Simulation summary

Within DFT-PBEsol, Ba at the Gd position (BaGd) (site 2 of 3) in Gd3SbO3 [C2/m, #12] (8.33% Ba substitution) (remark: not the ground state; doubtful: the k-mesh, or the interpolation on it, may be too coarse) is found to have a total magnetic moment per cell of 77 μ_B.

A neutral O vacancy in K3NiO2 [P41212] (24-atom cell) was studied in r2SCAN+rVV10, where its total magnetic moment per cell equals 4 μ_B and its largest local magnetic moment (spin contribution) equals 0.844 μ_B.

Zr at the Ru position (ZrRu) in FeSi-type RuGe (1/16 substitution) was studied in SOGGA (remark: doubtful: the moment doesn't fit the electron count, so bands are partly filled on this k-mesh), where its total magnetic moment per cell equals 1.162 μ_B and its largest local magnetic moment (spin contribution) equals 0.145 μ_B.

Sb at the Sn position (SbSn) in Na2ZnSn2S6 [Fdd2, #43] (1/8 substitution) was studied in PBEsol+D3(BJ) (remark: doubtful), where its total magnetic moment per cell equals 0.248 μ_B and its largest local magnetic moment (spin contribution) equals 0.082 μ_B.

Ga at the Zn position (GaZn) (next to 4 S) in Mg2Zn2S3Se [R3m, #160] (1/8 substitution) was studied in DFT-PBEsol (remark: doubtful: the moment doesn't fit the electron count, so bands are partly filled on this k-mesh), where its total magnetic moment per cell equals 0.677 μ_B and its largest local magnetic moment (spin contribution) equals 0.156 μ_B.

Within DFT-r2SCAN, Al substituting for Co in ZrCo4Au [F-43m] (1 in 16) (remark: doubtful) is found to have a total magnetic moment per cell of 22.7 μ_B.

Within DFT-r2SCAN, a neutral C interstitial (C_i) in MgB2C2 [Pnnm, #58] (60-atom host supercell) is found to have a total magnetic moment per cell of 2 μ_B and a largest local magnetic moment (spin contribution) of 0.239 μ_B.

Within DFT-HSE06, Au substituting for Mg in MgZn3S4 [I-42m] (1 in 4) (remark: doubtful) is found to have a total magnetic moment per cell of 1 μ_B.

Within DFT (LDA), Se at the As position (SeAs) in Sr3As2 [C2/m, #12] (1/14 substitution) (remark: doubtful) is found to have a total magnetic moment per cell of 0.007 μ_B and a largest local magnetic moment (spin contribution) of 0.001 μ_B.

H at the O position (HO) in Ni2SiO4 [Fd-3m, #227] (12.5% H substitution) was studied in DFT-PBEsol, where its total magnetic moment per cell equals 7 μ_B and its largest local magnetic moment (spin contribution) equals 1.591 μ_B.

A neutral Re vacancy (VRe) in double perovskite LiLa2ReO6 (40-atom host supercell) was studied in MS0, where its total magnetic moment per cell equals 1 μ_B and its largest local magnetic moment (spin contribution) equals 0.304 μ_B.

Within DFT-HSE06, As at the Te position (AsTe) in CdHg3Se3Te [R3m, #160] (1/4 substitution) (remark: doubtful) is found to have a total magnetic moment per cell of 0.250 μ_B and a largest local magnetic moment (spin contribution) of 0.040 μ_B.

Within DFT-PBEsol, Si at the Al position (SiAl) in CsAlF4 [P-62m, #189] (1/6 substitution) (remark: doubtful) is found to have a total magnetic moment per cell of 0.333 μ_B and a largest local magnetic moment (spin contribution) of 0.008 μ_B.

Within DFT-PBEsol, H substituting for O (site 2 of 2) in ramsdellite TiO2 [Pnma] (1 in 16) is found to have a total magnetic moment per cell of 0.995 μ_B and a largest local magnetic moment (spin contribution) of 0.208 μ_B.

A neutral O vacancy (VO) in Ba2Mn2As2O [C2/m, #12] (28-atom host supercell) was studied in DFT-PBEsol, where its total magnetic moment per cell equals 0.000 μ_B and its largest local magnetic moment (spin contribution) equals 3.490 μ_B.

A neutral Te vacancy (VTe) (site 1 of 2) in Cd5Zn3S6Te2 [R3m, #160] (48-atom host supercell) was studied in DFT-PBEsol (remark: doubtful), where its total magnetic moment per cell equals 0.209 μ_B and its largest local magnetic moment (spin contribution) equals 0.048 μ_B.

A neutral As vacancy (site 1 of 3) in GaAl5PAs5 [R3] (24-atom cell) was studied in BLYP (remark: doubtful), where its total magnetic moment per cell equals 0.400 μ_B and its largest local magnetic moment (spin contribution) equals 0.081 μ_B.

A neutral Zn-on-Ge antisite in Mn6ZnGeN2 [P4/mmm] (40-atom cell) was studied in HSEsol, where its total magnetic moment per cell equals 87.69 μ_B and its largest local magnetic moment (spin contribution) equals 3.535 μ_B.

Within r2SCAN+D3(BJ), Br substituting for Se (next to 4 Hg) in Hg3Zn5S5Se3 [P3m1] (1 in 9) (remark: doubtful: the moment doesn't fit the electron count, so bands are partly filled on this k-mesh) is found to have a total magnetic moment per cell of 0.556 μ_B and a largest local magnetic moment (spin contribution) of 0.028 μ_B.

Within r2SCAN+rVV10, Fe at the Ir position (FeIr) in IrAg2Zn5 [C2/m, #12] (1/4 substitution) (remark: doubtful) is found to have a total magnetic moment per cell of 2.481 μ_B.

Mn at the Sn position (MnSn) in stannite-type Cu2ZnSnS4 (1/4 substitution) was studied in PBEsol+SOC, where its total magnetic moment per cell equals 3.071 μ_B, its largest local magnetic moment (spin contribution) equals 3.582 μ_B and its maximum magnitude of the site-projected orbital moment equals 0.010 μ_B.

Within PBEsol+U, vanadium at the Sn position in orthorhombic Cd2SnO4 (1/4 substitution) is found to have a total magnetic moment per cell of 1 μ_B and a largest local magnetic moment (spin contribution) of 1.037 μ_B.

Within DFT-PBEsol, Zn at the Mn position (ZnMn) in Ta2CrMn3 [R-3m, #166] (16.7% Zn substitution) (remark: doubtful: two programs disagree under PBEsol) is found to have a total magnetic moment per cell of 0.000 μ_B and a largest local magnetic moment (spin contribution) of 0.000 μ_B.

Within DFT-PBEsol, a neutral As vacancy (VAs) in BaMgAsH [P4/nmm, #129] (32-atom host supercell) is found to have a total magnetic moment per cell of 0.946 μ_B and a largest local magnetic moment (spin contribution) of 0.015 μ_B.